{"formula": "Rb2ZnGe", "sg": "Cmcm, #63", "case": "Li_i[0], 32-atom cell, from the pure elements", "xc": "N12", "remark": "doubtful: it includes the strain energy of another functional's geometry", "E_f [eV]": 1.08}
{"formula": "Ba2SrSnO", "sg": "P4/mmm", "xc": "LDA", "bulk elastic modulus [GPa]": 49}
{"formula": "Y8C4Bi", "sg": "C2/m, #12", "case": "V_C[0] (site 2 of 2), 26-atom cell, from the pure elements", "xc": "r²SCAN", "E_f [eV]": 1.67}
{"formula": "SnGe2", "sg": "C2/m, #12", "case": "(001) surface plane, 8.2 Å film, hydrogen-capped", "xc": "rMS-RPBEl", "E_vac − E_VBM [eV]": 4.22}
{"formula": "BaPtGa2", "sg": "R-3m, #166", "case": "(11-20) surface plane, 6.4 Å film", "xc": "r²SCAN", "surface energy [J m-2]": 0.85}
{"formula": "Rb2ReCl6", "sg": "Fm-3m", "case": "(111) surface, 17.2 Å film", "xc": "HSEsol", "remark": "not the ground state; doubtful: it includes the strain energy of another functional's geometry", "surface energy [J m-2]": 0.07}
{"formula": "W2NiB2", "sg": "Immm, #71", "case": "(010) surface plane, 4.5 Å film", "xc": "HSE06", "remark": "doubtful", "theoretical band gap Eg [eV]": 0.46}
{"formula": "BaGaTaO5", "sg": "C2/c, #15", "case": "(010) surface plane, 9.4 Å film", "xc": "HSE06", "theoretical minimum direct band gap [eV]": 2.865}